| Crystal | Space group | Case | Functional | Remark | Result |
|---|---|---|---|---|---|
| Ag2HgGeSSe3 | #8 | (010) surface plane, 4.1 Å slab | MS-B86bl | - | EA 3.70 eV |
| CoNiCuAl | #216 | (110) surface plane, 4.0 Å slab | r²SCAN | doubtful: it includes the strain energy of another functional's geometry | surface energy per unit area 1.87 J/m2 |
| V10Mn | C2/m | (001) surface, 14.6 Å film | HISS | - | DOS within ~0.2 eV of EF 0.766 states/eV per atom |
| HfTi5In6 | #71 | (001) surface plane, 19.0 Å slab | HSE12 | - | calculated bandgap energy 0.00 eV |
| TiRuFeAl | F-43m | (110) surface, 4.2 Å film | BEEF-vdW | doubtful | DOS within ~0.2 eV of EF 0.902 states/eV per atom; spin polarization ratio near the Fermi energy -50.59 %; maximum site-projected spin moment 1.864 μ_B |
| Sc5SiTe5 | #2 | - | PBEsol | - | DOS within ~0.4 eV of EF 0.297 states/eV per atom |
| CaLa6Te8 | #139 | neutral calcium-on-lanthanum antisite, 30-atom simulation cell | HSE06 | doubtful | DOS within ~0.4 eV of EF 0.321 states/eV per atom |
| FeZn2 | #63 | (001) surface plane, 10.5 Å slab | r²SCAN | - | vacuum work function 4.62 eV |